Simulation summary

Task: estimate the revPBE+D3(BJ) result for the (110) surface of zinc-blende AlP [F-43m] (15.6 Å film).
Answer: ionisation energy 5.65 eV

Q: What does PBE give for a (1 1 0)-oriented surface of zinc-blende InP [F-43m, #216] (10.5-Å-thick slab)?
A: The ionisation energy is 5.19 eV.
Experiment gives the (110) surface of InP (F-43m) an ionisation energy of 5.68 eV (single crystal, (110) face, photoelectric threshold).

Task: estimate the r2SCAN+rVV10 result for a (11-20)-oriented surface of rhombohedral SnGe<sub>3</sub> [R3m, #160] (8.5 Å slab, dangling bonds saturated with H).
Answer: ionisation energy 4.66 eV

Task: estimate the HSEsol result for a 2D form of rhombohedral Sb<sub>2</sub>Se<sub>2</sub>Te [R-3m, #166] (1-layer).
Answer: ionisation energy 5.83 eV

Q: What does HSE06@PBE give for the (11-20) surface of ZnSiCS [R3m] (9.9 Å film)?
A: The ionisation energy is 5.55 eV.

Task: estimate the HSE06 result for a 2D form of trigonal CuI [P3m1, #156] (3 layers thick).
Answer: ionisation energy 5.58 eV
In the lab, CuI (F-43m) shows an ionisation energy of 5.2 eV.

Q: What does PBE give for a (0 1 0)-oriented surface of monoclinic TiZrO<sub>4</sub> [Pc, #7] (10.0-Å-thick slab)?
A: The ionisation energy is 7.16 eV.

Q: What does r2SCAN+rVV10 give for a sheet of Janus PtSSe [P3m1] (1 layer) (remark: doubtful)?
A: The ionisation energy is 5.93 eV.

Task: estimate the HSE06 result for the (010) surface of Sc2TaNbO8 [Cmmm] (10.4 Å film).
Answer: ionisation energy 8.11 eV

Task: estimate the PBE result for a (1 0 0)-oriented surface of monoclinic SnHfO<sub>4</sub> [C2/m, #12] (10.5-Å-thick slab).
Answer: ionisation energy 5.96 eV

Q: What does PBEsol give for a (1 0 0)-oriented surface of orthorhombic CdBa<sub>2</sub>As<sub>2</sub> [Cmc2<sub>1</sub>, #36] (6.8-Å-thick slab)?
A: The ionisation energy is 3.45 eV.

Q: What does PBE give for a (1 1 0)-oriented surface of zinc-blende GaAs (12.2-Å-thick slab)?
A: The ionisation energy is 4.90 eV.
When it is measured, the ionisation energy is 5.5 eV (zinc blende, single crystal, (110) face, cleaved in UHV).

Q: What does PBE+D3(BJ) give for a 2D form of monoclinic Ga<sub>3</sub>In<sub>3</sub>Se<sub>4</sub>Te<sub>2</sub> [Cm, #8] (2 layers thick) (remark: doubtful)?
A: The ionisation energy is 5.30 eV.

Task: estimate the PBE result for a 2D form of BiSbSTe<sub>2</sub>.
Answer: ionisation energy 5.23 eV

Q: What does SCAN give for a (0 1 0)-oriented surface of orthorhombic GaAl<sub>2</sub>As<sub>3</sub> [Imm2, #44] (18.3-Å-thick slab)?
A: The ionisation energy is 5.38 eV.

Task: estimate the PBE result for a (11-20)-oriented surface of trigonal ZnMgO<sub>2</sub> [P3m1, #156] (6.6-Å-thick slab).
Answer: ionisation energy 5.81 eV

Q: What does HSE06@PBE give for a sheet of HfSSe [P21/m] (2 layers)?
A: The ionisation energy is 6.22 eV.

Q: What does PBE+D3(BJ) give for a 2D form of monoclinic PtSnS<sub>4</sub> [P2/m, #10] (1-layer)?
A: The ionisation energy is 6.06 eV.

Task: estimate the revPBE+D3(BJ) result for a (11-20)-oriented surface of trigonal Ga<sub>2</sub>AsSb [P3m1, #156] (4.2-Å-thick slab).
Answer: ionisation energy 5.10 eV

Task: estimate the HSE06 result for a 2D form of SnGe<sub>3</sub>O<sub>4</sub> (remark: doubtful).
Answer: ionisation energy 5.98 eV

Task: estimate the r2SCAN result for a (1 1 0)-oriented surface of tetragonal ZrHfO<sub>4</sub> [I4<sub>1</sub>/a, #88] (3.6-Å-thick slab).
Answer: ionisation energy 6.42 eV

Q: What does PBE0@PBE give for the (110) surface of zinc-blende GaSb [F-43m] (17.1 Å film)?
A: The ionisation energy is 5.06 eV.
Experimentally, it has an ionisation energy of 4.79 eV (single crystal, (110) face, 1x1 surface).

Task: estimate the PBEsol result for the (100) surface of Rb2S3 [Cmc21] (11.0 Å film).
Answer: ionisation energy 4.52 eV

Task: estimate the PBE result for the (010) surface of TlTaS3 [Pnma] (3.5 Å film).
Answer: ionisation energy 6.37 eV

Q: What does PBE give for a (10-10)-oriented surface of wurtzite BeO (4.7-Å-thick slab)?
A: The ionisation energy is 6.84 eV.

Task: estimate the PBEsol result for a (10-10)-oriented surface of trigonal Sn<sub>3</sub>SeTe<sub>2</sub> [P-3m1, #164] (7.6-Å-thick slab).
Answer: ionisation energy 4.85 eV

Task: estimate the r2SCAN+D3(BJ) result for a 2D form of trigonal Cd<sub>2</sub>AsI [P3m1, #156] (1-layer) (remark: doubtful).
Answer: ionisation energy 4.35 eV

Task: estimate the PBEsol result for a (11-20)-oriented surface of trigonal Sn<sub>3</sub>Ge<sub>2</sub>Si [P3m1, #156] (6.4 Å slab, dangling bonds saturated with H).
Answer: ionisation energy 4.71 eV

Task: estimate the HSE06@PBE result for a (0 1 0)-oriented surface of orthorhombic ZrSiN<sub>2</sub>F<sub>2</sub> [Fdd2, #43] (9.8-Å-thick slab).
Answer: ionisation energy 6.96 eV

Task: estimate the optB88-vdW result for a sheet of WSSe [P-3m1] (3 layers) (remark: doubtful).
Answer: ionisation energy 5.43 eV

Q: What does r2SCAN+rVV10 give for a 2D form of AlGaO<sub>3</sub> (remark: doubtful)?
A: The ionisation energy is 8.90 eV.

Task: estimate the PBEsol result for a (1 0 0)-oriented surface of tetragonal ZnO [P4<sub>2</sub>/mnm, #136] (8.3-Å-thick slab).
Answer: ionisation energy 5.66 eV
When ZnO (P63mc) is measured, the ionisation energy is 7.82 eV (photoemission threshold).